Computed values

With GGA-PBEsol, we obtain for Be3CdZn3Se7 (space group R3m, rhombohedral) (remark: without LO-TO splitting) a highest phonon wavenumber at q = 0 (without LO–TO splitting) of 547 cm-1.

With MACE-MPA-0 (machine-learned potential), we obtain for Eu2Pd3 (space group Immm, orthorhombic) (remark: without LO-TO splitting) a highest phonon wavenumber at q = 0 (without LO–TO splitting) of 172 cm-1.

Calculations on Ga3AlPBi3 (space group Pmm2) with PET-OMAD-S (machine-learned potential) (remark: without LO-TO splitting) yield a highest phonon wavenumber at q = 0 (without LO–TO splitting) of 349 cm-1.

Calculations on MgZrIrCo (space group F-43m, cubic) with HISS (remark: without LO-TO splitting) yield a highest phonon wavenumber at q = 0 (without LO–TO splitting) of 325 cm-1.